Simulation summary

When VPO5H in C2/c, no. 15 is calculated with r2SCAN, the energy of formation is -2.2 eV/atom.
When Ta2B9 in P31m, no. 157 is calculated with r2SCAN, the energy of formation is 0.1 eV/atom.
We ran r²SCAN+rVV10 on Sn3PbO8 in P21/c, no. 14 and found that its energy of formation is -1.7 eV/atom.
When CaCu5-type lanthanum pentanickel is calculated with PBEsol, the energy of formation is -0.3 eV/atom. In experiments on LaNi5 (P6/mmm), the formation enthalpy is -158.9 kJ/mol, or -0.2745 eV/atom (298 K).
When NdPtCuGe2 in P4/nmm is calculated with PBE, the energy of formation is -0.7 eV/atom.
When AuGd in Cmcm, no. 63 is calculated with r2SCAN, the energy of formation is -0.9 eV/atom.
We ran r2SCAN on VNi2 in Cmcm and found that its energy of formation is -0.2 eV/atom.
When Bi3Rh in Pnma, no. 62 is calculated with r2SCAN, the energy of formation is -0.1 eV/atom.
When PbCd3Na2 in P63/mmc, no. 194 is calculated with r2SCAN, the energy of formation is -0.1 eV/atom.
When Tc2MoBa3O9 in P4/mmm, no. 123 is calculated with r²SCAN+U, the energy of formation is -2.5 eV/atom.
When NiMn2Cl6 in P2/m is calculated with r²SCAN+U+rVV10, the energy of formation is -1.4 eV/atom.
We ran PBE on TlRh3LaS2 in R-3m, no. 166 and found that its energy of formation is -0.8 eV/atom.
We ran r2SCAN on Ni3Ta10Ge3 in Fmm2, no. 42 and found that its energy of formation is -0.3 eV/atom.
When Ca2FeF6 in P-3m1 is calculated with r2SCAN, the energy of formation is -3.6 eV/atom.
We ran r2SCAN on Al3Zn3Zr2 in Im-3m, no. 229 and found that its energy of formation is -0.5 eV/atom.
When Bi4Y2Se9 in P-3m1, no. 164 is calculated with r²SCAN+rVV10, the energy of formation is -1.0 eV/atom.
When Cs2CeP2O8 in P-3, no. 147 is calculated with r2SCAN, the energy of formation is -2.8 eV/atom.
We ran r²SCAN+U on SnMnLi2O4 in I-4m2, no. 119 and found that its energy of formation is -2.1 eV/atom.
We ran r²SCAN+U on KFeAsO4 in R-3 and found that its energy of formation is -1.8 eV/atom.
When TaHf2BiO8 in P1, no. 1 is calculated with r2SCAN, the energy of formation is -3.0 eV/atom.
We ran PBE on Sm3Zn11 in Immm and found that its energy of formation is -0.3 eV/atom.
When (H3O)BPO4(OH)·3H2O in P1, no. 1 is calculated with r²SCAN+rVV10, the energy of formation is -1.4 eV/atom.
We ran r2SCAN on Nb3RhS6 in P6322, no. 182 and found that its energy of formation is -1.2 eV/atom.
When ZrRh in Cmcm is calculated with r2SCAN, the energy of formation is -0.9 eV/atom.
We ran r²SCAN+rVV10 on ScSrAgTe3 in Cmcm, no. 63 and found that its energy of formation is -1.3 eV/atom.
When CrNd2N2S in Pmmn, no. 59 is calculated with r2SCAN, the energy of formation is -1.6 eV/atom.
We ran r2SCAN on Au5K3 in P63/mmc, no. 194 and found that its energy of formation is -0.3 eV/atom.
When OsC2O2I3 in P1, no. 1 is calculated with r²SCAN+D3, the energy of formation is -0.5 eV/atom.
We ran PBE on Au3NiCs4O in Cm, no. 8 and found that its energy of formation is -0.4 eV/atom.
We ran PBE on arsenic in Cmmm, no. 65 (without spin polarization) and found that its energy of formation is 0.2 eV/atom. Measurements on As (yellow) find a formation enthalpy of 14.6 kJ/mol (relative to gray arsenic).
We ran r2SCAN on Ag4Na2Se2S in P-6m2, no. 187 and found that its energy of formation is -0.5 eV/atom.
We ran r2SCAN on quadruple perovskite Mn4Cu3CeO12 and found that its energy of formation is -1.9 eV/atom.